Formula & System & Functional & Bader charge of the C solute [e] & Voronoi volume of the C solute [Å³] \\
\hline
carbon at the Σ5 (001) twist grain boundary in face-centered cubic iridium & most stable site, one solute atom per 0.74 nm² & r2SCAN & -0.52 & 11.1 \\